According to r2SCAN, an ultrathin sheet of HfSnSe2Te2 (isotropic in-plane strain of -1.5%) (remark: doubtful) has a work function of 5.42 eV.

At the PBEsol+SOC level, an ultrathin sheet of GeSSe shows a work function of 5.68 eV.

According to PBE, an ultrathin sheet of Hf3NbSe8 has a work function of 5.23 eV.

According to LDA, an ultrathin sheet of NiSBr has a work function of 5.52 eV.

At the r2SCAN level, an ultrathin sheet of WVTe4 shows a work function of 5.09 eV.

At the PW91 level, an ultrathin sheet of Re3S5Se (lattice parameters set to W3S5Se values) (remark: doubtful) shows a work function of 4.28 eV.

According to optB86b-vdW, a sheet of VMoS4 (on the lattice of NbMoS4) has a work function of 6.18 eV.

At the PW91 level, a sheet of VO2 shows a work function of 6.92 eV.

At the PBEsol level, an ultrathin sheet of RuFeBr6 (isotropic in-plane strain of +1.6%) (remark: doubtful) shows a work function of 5.78 eV.

At the RPBE level, an ultrathin sheet of SnHfS2Se2 (lattice parameters set to SnGeS2Se2 values) (remark: doubtful) shows a work function of 5.33 eV.

According to PBEsol, an ultrathin sheet of LuLaTe6 (isotropic in-plane strain of +0.75%) (remark: doubtful) has a work function of 5.10 eV.

At the PBEsol level, an ultrathin sheet of TaMoS4 shows a work function of 5.96 eV.

At the LDA level, a sheet of SnSeTe (remark: doubtful) shows a work function of 5.38 eV.

At the PBEsol level, a sheet of TiSe2 (+2.4% biaxial strain in its plane) shows a work function of 5.41 eV.

At the PBEsol level, an ultrathin sheet of ZrSnSe3Te (isotropic in-plane strain of +3%) (remark: doubtful) shows a work function of 5.60 eV.

At the LDA level, an ultrathin sheet of SbVN2Cl2 shows a work function of 5.91 eV.